MACE-MPA-0 (machine-learned potential) gives YSO in No. 64 a formation energy per atom of -2.71 eV/atom.

OFR2 predicts that Mo2CoNiGe2 in Pmc21 (remark: doubtful: it includes the strain energy of another functional's geometry) has a formation energy per atom of -0.15 eV/atom.

LDA predicts that a 2D form of GeSiS3 in No. 14 (number of layers: 1) (remark: doubtful: it includes the strain energy of another functional's geometry) has a formation energy per atom of -0.53 eV/atom.

HSE06 gives BaMoW2Se3 in No. 11 (remark: doubtful: it includes the strain energy of another functional's geometry) a formation energy per atom of -0.79 eV/atom.

PET-OMat-S (machine-learned potential) gives Ca4Au6In2AlGa7 in No. 121 a formation energy per atom of -0.52 eV/atom.

r2SCAN+rVV10 predicts that TiRhCoZn in No. 216 has a formation energy per atom of -0.55 eV/atom.

MACE-MPA-0 (machine-learned potential) predicts that YRuO3 in No. 62 has a formation energy per atom of -2.29 eV/atom.

PBEsol+D3(BJ) predicts that HgZn2S3 in No. 43 (remark: doubtful: it includes the strain energy of another functional's geometry) has a formation energy per atom of -0.66 eV/atom.

r2SCAN predicts that In3GaAl2N4P2 in No. 5 has a formation energy per atom of -0.40 eV/atom.

r2SCAN predicts that CaMg3Mo4O16 in No. 5 has a formation energy per atom of -2.56 eV/atom.

As measured, Mg3N2 (cubic, Ia-3) has a formation enthalpy of -461 kJ/mol. PBEsol gives anti-B-sesquioxide-type magnesium nitride a formation energy per atom of -0.73 eV/atom.

PET-OMat-S (machine-learned potential) gives a 2D form of Hf2ZrTiS8 in No. 6 (number of layers: 1) (remark: doubtful: it includes the strain energy of another functional's geometry) a formation energy per atom of -1.50 eV/atom.